Calculated properties

Calculations on magnesium metasilicate (space group Pbcn, orthorhombic) with DD-RSH-CAM yield a calculated excess of the smallest direct bandgap over the fundamental bandgap at the DD-RSH-CAM level of 0.00 eV.
With r²SCAN, we obtain for Mn2NbAl (space group Fm-3m) a site magnetic moment (max.) of 3.30 Bohr magnetons, a magnetization of 1.01 T, an abs((N_↑ − N_↓)/(N_↑ + N_↓)) at E_F of 2 % and an energy of the lowest non-ferromagnetic order relative to the ferromagnetic state of 120 meV per magnetic atom.
Calculations on CoAl2 (space group P4/mmm, tetragonal) with r²SCAN yield a crystal density of 4.27 g/cm^3, an atomization energy per atom of 4.33 eV atom⁻¹ and a N(E_F) of 0.446 per eV per atom.
With r2SCAN linear response, we obtain for MgVO2 (space group Fd-3m) a Weiss temperature from linear-response exchange parameters of -1513 K.
Calculations on Fe2WO6 (space group R3m) with r2SCAN+U yield an elastic shear modulus of 36 GPa and an E of 96 GPa.
With r2SCAN+rVV10, we obtain for AlMoO3(PO4) (space group P1, triclinic) a crystal density of 3.06 g/cm^3, an E_compound − E_competing phases of 35 meV atom⁻¹ and an atomization energy per atom of 5.86 eV atom⁻¹.
With BEEF-vdW against the same mixture relaxed again, we obtain for Zr4C3 (space group C2/c, monoclinic) (compare: mixture) a ΔE vs. competing-phase mixture (BEEF-vdW) of -6 meV atom⁻¹.
Calculations on ScSiBO5 (space group P21/c) with r²SCAN yield a heat of formation of -3.01 eV atom⁻¹.
Calculations on EuTiCr3As5 (space group R-3m, rhombohedral) with r²SCAN (remark: the magnetic order is undecided) yield a net spin moment of 0.69 μ_B/atom.
With r²SCAN, we obtain for Mn3IrH (space group P-4m2, tetragonal) a mean atomic volume of 11.5 A^3/atom.
Calculations on CaVSiO4F (space group C2/c, monoclinic) with r2SCAN+U yield a site magnetic moment (max.) of 1.54 Bohr magnetons, a magnetization of 0.00 T and an energy of the lowest non-ferromagnetic order relative to the ferromagnetic state of -3 meV per magnetic atom.
Calculations on Sc3WO6 (space group R32, rhombohedral) with r2SCAN+U yield a bulk modulus K of 193 GPa.